When tetragonal ScTaFeCo in P4mm, tetragonal is calculated with DFT (r2SCAN), the magnetic moment is 0.3 μB/atom.
We ran DFT (PBEsol) on a neutral Si self-interstitial in orthorhombic MoPt2Si3 in Pmc21, orthorhombic (24-atom cell, from the pure elements) and found that its defect formation energy is 3.4 eV.
When a (11-20)-oriented surface of trigonal CdHgTe2 in P3m1, trigonal (9.2 Å film) is calculated with PET-OMat-S (machine-learned potential), the surface formation energy is 0.1 J/m^2.
We ran PET-MAD-S 1.6 (machine-learned potential) on a (11-20)-oriented surface of rhombohedral Li4MgHg2Ge in R3m, rhombohedral (11.4 Å film) and found that its surface formation energy is 0.6 J/m^2.
When a (1 1 0)-oriented surface of tetragonal Hf2TaNbC4 in P4/mmm, tetragonal (9.1 Å film) is calculated with RPBE (remark: doubtful), the density of states within about 0.2 eV of the Fermi energy is 0.180 states/eV per atom.
When a neutral Cu interstitial in CdO in Imm2 (under -1% of biaxial strain in the (110) plane, 32-atom cell, O-rich) is calculated with DFT (PBE) (remark: doubtful: it includes the strain energy of another functional's geometry), the defect formation energy is 1.9 eV.
We ran DFT (LDA) on orthorhombic WMoSe2Te2 in Pmn21, orthorhombic and found that its theoretical bandgap is 0.0 eV.
When N substituting for C in Ti3C2F in P-4m2 (1 in 8) is calculated with DFT (PBEsol), the ΔE_sub is -2.2 eV.
When tetragonal PtGa2 in I4/mmm, tetragonal (under -0.8% of biaxial strain in the (001) plane) is calculated with DFT (PBE), the cell parameter a is 4.215 Å and the cell length c is 6.089 Å.
When neutral F at an interstitial site in ilmenite-type ZnGeO3 in R-3, rhombohedral (40-atom cell) is calculated with DFT (PBE), the theoretical widest gap in the density of states around E_F is 2.170 eV and the theoretical energy gap between occupied and unoccupied states is 0.000 eV.
When rhombohedral ScAl2InO6 in R3, rhombohedral is calculated with SevenNet-l3i5 (machine-learned potential), the incompressibility is 174 GPa.
When a (0 0 1)-oriented surface of beta-TaNO in P21/c, monoclinic (10.3 Å film) is calculated with DFT (PBE), the electron affinity χ is 5.1 eV.